First-principles data

compound; space group; method; E_form [eV atom⁻¹]
ScMoGe; P4/nmm, No. 129; r2SCAN; -0.6
Nb2SnB3; Cmmm; r2SCAN; -0.6
NaMgHf₃Zr; P3̄m1, No. 164; r2SCAN; 0.1
Ga₃₁SbAs₈P₂₄; R3m, No. 160; r2SCANh; -0.5
Co₂TaTe₂; Pnma, No. 62; r2SCAN+rVV10; -0.3
Ag₁₆Cd₇TcSi₈Te₈Se₂₄; Cm, No. 8; r2SCAN+rVV10; -0.3
Pd₂CuAg; P6₃/mmc, No. 194; r2SCAN; -0.1
Ca₃AsN; Pnma, No. 62; r2SCAN+rVV10; -1.3
NaTbMgHf₂B₅; P3̄m1, No. 164; r2SCAN+rVV10; -0.7
CuBe₂AlO₄; P3̄m1, No. 164; r2SCAN+U; -2.7
MgAl₂MoTe₂S₄; R3m, No. 160; r2SCAN+rVV10; -1.0
zinc germanium nitride; P4̄m2, No. 115; r2SCAN; -0.3